We ran r2SCAN+D3(BJ)-ATM on ScPtZn (#189) and found that its density of states N(E) averaged over approximately E$_F$ ± 0.4 eV is 0.646 states/eV per atom.
We ran DFT (PBEsol) on a manganese-for-molybdenum substitution (site 1 of 2) in Mo$_2$GaC (#160) (dopant: Mn, 12.5%) and found that its density of states N(E) averaged over approximately E$_F$ ± 0.4 eV is 0.551 states/eV per atom, its spin polarisation near the Fermi level is 1.78 %, its total magnetic moment per cell is 2.408 μB and its largest local spin magnetic moment μ$_{spin}$ is 2.211 μB.
We ran WC on Cd substituting for Zn (site 2 of 3) in Ca6Zn5Ga (C2/m) (1 in 15) and found that its density of states N(E) averaged over approximately E$_F$ ± 0.4 eV is 0.611 states/eV per atom.
We ran r2SCAN+rVV10 on a gold-for-palladium substitution in Y$_3$PdAg$_2$ (#123) (1 out of 4) and found that its density of states N(E) averaged over approximately E$_F$ ± 0.4 eV is 0.673 states/eV per atom.
We ran r2SCAN+rVV10 on CsCuAs (#2) and found that its density of states N(E) averaged over approximately E$_F$ ± 0.4 eV is 0.596 states/eV per atom.
When TiIrGe (P-62c) is calculated with rMS-RPBEl, the density of states N(E) averaged over approximately E$_F$ ± 0.4 eV is 0.399 states/eV per atom.
When an arsenic-for-rhodium substitution in WRh$_3$ (#194) (1 out of 18) is calculated with SCAN, the density of states N(E) averaged over approximately E$_F$ ± 0.4 eV is 0.732 states/eV per atom.
When a neutral vacant vanadium site (site 4 of 7) in V$_{15}$Co (#65) (simulation box of 32 atoms) is calculated with HISS, the density of states N(E) averaged over approximately E$_F$ ± 0.4 eV is 0.884 states/eV per atom.
When La$_4$FeCuCo$_2$Ge$_8$ (#8) is calculated with DFT (PBEsol), the density of states N(E) averaged over approximately E$_F$ ± 0.4 eV is 0.587 states/eV per atom, the highest zone-center phonon frequency of the computed cell is 323.3 cm^-1 and the mixing energy relative to La$_2$FeCoGe$_4$ and La$_2$CuCoGe$_4$ in the Amm2 structure is -11.73 meV atom⁻¹.
We ran r2SCAN meta-GGA on Au substituting for Pt in LuPtAs (P63/mmc) (1 in 12) and found that its density of states N(E) averaged over approximately E$_F$ ± 0.4 eV is 0.228 states/eV per atom.
We ran MS-PBEl on a silver-for-indium substitution in ScRhCoIn (#216) (1 out of 8) and found that its density of states N(E) averaged over approximately E$_F$ ± 0.4 eV is 0.361 states/eV per atom.
When a niobium-for-zirconium substitution in Zr$_2$WGe$_2$ (#127) (1 out of 12) is calculated with DFT (PBEsol), the density of states N(E) averaged over approximately E$_F$ ± 0.4 eV is 0.381 states/eV per atom.
When TaVSi (#189) is calculated with HSE06 hybrid DFT, the density of states N(E) averaged over approximately E$_F$ ± 0.4 eV is 0.176 states/eV per atom, the spin polarisation near the Fermi level is -18.92 % and the largest local spin magnetic moment μ$_{spin}$ is 1.546 μB.
When a beryllium-for-palladium substitution in B2 PdIn (1 out of 16) is calculated with DFT (PBEsol), the density of states N(E) averaged over approximately E$_F$ ± 0.4 eV is 0.334 states/eV per atom.
When Sn$_5$Ge$_7$ (#143) is calculated with r2SCAN meta-GGA, the density of states N(E) averaged over approximately E$_F$ ± 0.4 eV is 0.079 states/eV per atom.
When strontium on a lattice site in alpha-Ti (#194) (dopant: Sr, 2.08%) is calculated with HSEsol, the density of states N(E) averaged over approximately E$_F$ ± 0.4 eV is 0.681 states/eV per atom.
When a tungsten-for-chromium substitution in CrFeIr$_2$ (#25) (1 out of 8) is calculated with rev-vdW-DF2 (remark: doubtful), the density of states N(E) averaged over approximately E$_F$ ± 0.4 eV is 1.029 states/eV per atom, the spin polarisation near the Fermi level is -5.26 %, the total magnetic moment per cell is 7.103 μB and the largest local spin magnetic moment μ$_{spin}$ is 2.072 μB.
When a neutral Cr vacancy in CrNi3Te4 (P-43m) (32-atom cell) is calculated with r2SCAN meta-GGA, the density of states N(E) averaged over approximately E$_F$ ± 0.4 eV is 0.579 states/eV per atom, the spin polarisation near the Fermi level is 8.23 %, the total magnetic moment per cell is 3.142 μB and the largest local spin magnetic moment μ$_{spin}$ is 2.456 μB.
When Al substituting for Si (site 5 of 5) in Sn3Si5C6Ge2 (P1) (1 in 10) is calculated with SOGGA, the density of states N(E) averaged over approximately E$_F$ ± 0.4 eV is 0.056 states/eV per atom.
We ran HSE12s on Rh substituting for Au in Nb3Au (Pm-3n) (1 in 8) and found that its density of states N(E) averaged over approximately E$_F$ ± 0.4 eV is 0.966 states/eV per atom.
When YPd (#11) is calculated with revTPSS, the density of states N(E) averaged over approximately E$_F$ ± 0.4 eV is 0.662 states/eV per atom.
We ran HSE12s on Mg$_5$Al$_9$ (#166) and found that its density of states N(E) averaged over approximately E$_F$ ± 0.4 eV is 0.370 states/eV per atom.
We ran r2SCAN-L on 6R-TaS$_2$ and found that its density of states N(E) averaged over approximately E$_F$ ± 0.4 eV is 0.535 states/eV per atom.
We ran HSE06 hybrid DFT on TiV5Sn2 (P-4m2) and found that its density of states N(E) averaged over approximately E$_F$ ± 0.4 eV is 0.938 states/eV per atom.
When a neutral Mo vacancy (site 1 of 2) in WMo5Al2 (P-4m2) (32-atom cell) is calculated with MS0, the density of states N(E) averaged over approximately E$_F$ ± 0.4 eV is 0.507 states/eV per atom.
We ran HSE06 hybrid DFT on a molybdenum-for-manganese substitution in La$_2$MnIr$_3$P$_4$ (#115) (1 out of 4) and found that its density of states N(E) averaged over approximately E$_F$ ± 0.4 eV is 0.299 states/eV per atom, its spin polarisation near the Fermi level is 7.84 %, its total magnetic moment per cell is 12.54 μB and its largest local spin magnetic moment μ$_{spin}$ is 4.156 μB.
When an indium-for-germanium substitution (next to 1 Ni, 3 Ru and 5 Ti) in Ti$_2$RuNiGe$_2$ (#31) (1 out of 8) is calculated with HSE06 hybrid DFT, the density of states N(E) averaged over approximately E$_F$ ± 0.4 eV is 0.467 states/eV per atom.
We ran WC on a gold-for-palladium substitution (site 1 of 4) in MoPd$_9$Ag$_2$ (#123) (1 out of 18) and found that its density of states N(E) averaged over approximately E$_F$ ± 0.4 eV is 0.981 states/eV per atom.
We ran r2SCAN+D3(BJ) on an yttrium-for-titanium substitution (12-fold site) in Ti$_5$Se$_4$ (#87) (1 out of 15) and found that its density of states N(E) averaged over approximately E$_F$ ± 0.4 eV is 0.766 states/eV per atom.
When InAl$_5$P$_3$As$_3$ (#156) is calculated with DFT (PBEsol), the density of states N(E) averaged over approximately E$_F$ ± 0.4 eV is 0.246 states/eV per atom.
When NbMoSi (#62) is calculated with DFT (PBEsol), the density of states N(E) averaged over approximately E$_F$ ± 0.4 eV is 0.679 states/eV per atom.
When Rb$_3$IrO$_4$ (#139) is calculated with DFT (PBEsol), the density of states N(E) averaged over approximately E$_F$ ± 0.4 eV is 0.402 states/eV per atom, the spin polarisation near the Fermi level is 88.17 % and the largest local spin magnetic moment μ$_{spin}$ is 0.747 μB.